First-principles data

orthorhombic TaNb5As3P3 (Imm2, no. 44), neutral Ta vacancy defect, simulation box of 48 atoms by r²SCAN+SOC → density of states within about 0.4 eV of the Fermi level 0.360 states/eV per atom
tetragonal Fe4Pd5 (I4/mmm, no. 139), Co at the Fe position, substitution level 1/12 by PBEsol → density of states within about 0.4 eV of the Fermi level 0.915 states/eV per atom, spin polarisation near the Fermi level -53.32 %, net spin moment of the cell 39.07 μB, largest spin moment on one atom 3.005 μB